Computed values

At the RPBE on r²SCAN+rVV10 geometries level, a parallel-plate capacitor of wurtzite-type ZnO(0001) with both Al(111) plates grounded (8 cation planes thick, fcc Al strained to fit the film, single domain) (remark: not checked against measurements; an electrode reconstructed; an interface reacted; sensitive to the k-mesh; carriers spilled into the film in r2SCAN+rVV10, so barriers and fields reflect a pinned band edge, not the interface) shows an Ez in the film (+z along the out-of-plane polarization) of 0.3 MV/cm.
At the r²SCAN on rescaled PBEsol geometries level, a self-supporting film (orientation (111), thickness 1.22 nm) of cobalt monoaluminide (CoAl) [Pm-3m] (15 atomic layers thick, Al-terminated top and bottom, current in the [1-21] direction at 300 K) (remark: not checked against measurements) shows a width-normalized ballistic conductance at ΔEF = -0.2 eV of 10.1 G₀/nm, a width-normalized ballistic conductance at ΔEF = -0.1 eV of 11.0 G₀/nm, a width-normalized ballistic conductance at ΔEF = +0.1 eV of 7.58 G₀/nm and a width-normalized ballistic conductance at ΔEF = +0.2 eV of 7.06 G₀/nm.
According to r²SCAN+rVV10//rev-vdW-DF2, the reaction Al(N(CH3)2)F* → Al(N(CH3)2)* + F* on Al/Ir-terminated IrAl(110) (remark: this method puts whole depositions too far uphill) has an energy of reaction with all species adsorbed separately of 1.29 eV.
At the DFT-r2SCAN level, an O atom (bonded to 2 In and 1 Zn; 2.82 Å from the defect) at interstitial H (charge +1; as a hydroxyl; nearest metals Zn at 2.4 Å, In at 2.6 Å, In at 2.9 Å, In at 3.1 Å and Ga at 3.2 Å) in low-density a-InGaZnO4 (ρ = 5.24 g/cm³) (remark: not checked against measurements; a learned potential made the glass; without the cell's charged background, about 0.2 eV higher per unit of positive charge; with the core hole its sign may differ) shows an O 1s binding energy shift in the initial-state approximation, relative to the O mean in the pristine film of -0.38 eV and a change in the atom's initial-state O 1s binding energy on introducing the defect of 0.17 eV.
At the harmonic transition-state theory on rev-vdW-DF2 level, the elementary step Al(CH3)2BrCl* + TiBr3* → Ti(CH3)Br3* + Al(CH3)BrCl* on Al-terminated Al3Ti(110) (remark: this method missed its lab check on barriers; the program warned about an electronic state; the saddle is only one stage's, and another may be higher; DFT didn't follow the whole path) shows a common logarithm of the rate constant of the forward reaction in s⁻¹ per site, at 200 °C and unit coverages of 2.4, a common logarithm of the rate constant of the forward reaction in s⁻¹ per site, at 300 °C and unit coverages of 4.1 and a common logarithm of the rate constant of the forward reaction in s⁻¹ per site, at 400 °C and unit coverages of 5.2.
According to CCSD(T)//ωB97X-D3(BJ), the gas-phase bond fission of MgClBr yielding MgBr + Cl (remark: not checked against measurements) has a BDE at 0 K of 4.72 eV.
At the ωB97M-V//r²SCAN+rVV10 level, the reaction HfI* + 3 F* → Hf vacancy + HfF3I(g) at a top Hf atom (originally bonded to already come out onto the surface, 6.3 Å from its site, and has 6 F) on fluorinated m-HfO2(-111) with 18.3 F/nm² (1.31 nm² supercell with the surface rebuilt) (remark: not checked against measurements; the surface has many rebuilt forms, and lower ones may exist; the surface is metastable, as it has a lower form) shows an energy to desorb the etch product of 2.90 eV.
According to transition-state theory on RPBE//r²SCAN+rVV10, the etch step (*Ge)2(*GeH)GeH + H2O(g) → (*Ge)2(*GeH)Ge(OH) + H2(g) (H2O replacing H) on H/Ge(100)-(2×1) with H-Ge-Ge-H dimers (in-plane cell area of 1.28 nm²) (remark: r2SCAN+rVV10 missed its lab check on barriers) has a log10 of the forward rate per vacant site (s⁻¹) from the gas at a reactant partial pressure of 1 Torr and 25 °C of -27.1, a log10 of the forward rate per vacant site (s⁻¹) from the gas at a reactant partial pressure of 1 Torr and 250 °C of -14.2 and a log10 of the forward rate per vacant site (s⁻¹) from the gas at a reactant partial pressure of 1 Torr and 600 °C of -7.2.
According to r²SCAN+rVV10, the reaction EtI → C2H4* + I* + H* (in which further bonds part too; EtI = iodoethane) on bare (110) face of tungsten (supercell area of 1.13 nm²) (remark: a structure isn't fully relaxed) has a C–I separation at the saddle point for the bond that breaks of 2.69 Å and a lower bound on ν_imag of the transition state of 125 1/cm.
At the PBE0-D3(BJ) level, the gas-phase reaction AsH2(OH) → AsH2 + OH shows a reactant As-O distance to the leaving group of 1.796 Å, a total WMBO to the leaving ligand of 0.85, an inverse compliance constant of the breaking bond of 347 N/m, a Bader fragment charge of the leaving ligand before dissociation of -0.59 e and a vertical bond dissociation energy, electronic energy only of 328 kJ mol⁻¹.
At the rev-vdW-DF2 level, the reaction Al(N(CH3)2)(Cp)* → Al(N(CH3)2)* + (Cp)* on Al-terminated θ-CuAl2(001) (remark: this method missed its lab check) shows a forward activation barrier from the adsorbed reactant of 0.56 eV.
According to r²SCAN+rVV10, monoclinic (P21/c) HfO2 with uncompensated vacancies on 3.12% of the O sites (clamped to the polar phase's (001) plane at -2% biaxial strain, in its own lowest orientation, Hf32O62 cell) (remark: not checked against measurements) has an orientationally averaged static dielectric constant, clamped cell of 16.9, a zero-frequency out-of-plane permittivity, strain-clamped, with the long axis along the film normal and an in-plane twofold axis of 14.5, a mean electronic dielectric constant of 5.04, a smallest principal static relative permittivity, strain-clamped of 14.1, an intermediate principal static dielectric constant (strain-clamped) of 17.8 and a largest principal low-frequency dielectric constant, clamped (fixed strain) of 18.6.
According to DFT-r2SCAN, a Zn atom (bonded to 3 O; 2.77 Å from the defect) at interstitial H (charge +1; as a hydroxyl; nearest metals Zn at 2.4 Å, Zn at 2.4 Å, Zn at 2.6 Å, Zn at 2.8 Å and Zn at 2.8 Å) in amorphous GaZnO_x (Ga/Zn = 1/5) (remark: not checked against measurements; a learned potential made the glass; includes a lasting rearrangement of the glass; without the cell's charged background, about 0.2 eV higher per unit of positive charge; with the core hole its sign may differ) has a Zn 1s binding energy shift in the initial-state approximation, relative to the Zn mean in the pristine film of 0.45 eV and a change in the atom's initial-state Zn 1s binding energy on introducing the defect of -0.10 eV.
At the HSE06 on r²SCAN geometries level, a Ga atom (neighbours O at 1.94, 1.96, 2.00, 2.03, 2.07 and 2.12 Å; nearest metal Zn at 2.99 Å; 3.47 Å from the defect) at interstitial H (charge 0; as H on metal; nearest metals Zn at 1.7 Å, Zn at 2.6 Å, Ga at 2.9 Å, Ga at 3.2 Å and Zn at 3.3 Å) in In-Ga-Zn oxide (amorphous, 1:2:1 metal atomic ratio) (remark: a learned potential made the glass; the structure isn't a minimum in HSE06; this form is never the stable one in HSE06) shows a s contribution to the local spin moment in the PAW sphere of -0.001 electrons, a p-electron spin moment of the atom within its PAW sphere of -0.001 electrons and a d-orbital spin population in the atom's PAW sphere of 0.001 electrons.
According to ωB97M-V//ωB97X-D3(BJ), the gas-phase bond fission of SeOF3 yielding SeOF2 + F (remark: not checked against measurements) has a BDE at 0 K of 0.84 eV.
According to r²SCAN-D4/SMD//B3LYP-D4 with no outer waters, the aqueous conversion of [Fe(C2H6O7P2)(H2O)4] (octahedral, quintet, ligand bound by 2 phosphoryl O, protonated at alcohol O and phosphoryl O ×2) to [Fe(C2H6O7P2)(H2O)5] (octahedral, quintet, ligand bound by 1 phosphoryl O, protonated at alcohol O and phosphoryl O ×2) (balanced by liquid water; ligand, in any protonation state: 1-hydroxyethane-1,1-diphosphonate) (remark: not checked against measurements) has a standard ΔG at 25 °C of 16.8 kJ mol⁻¹.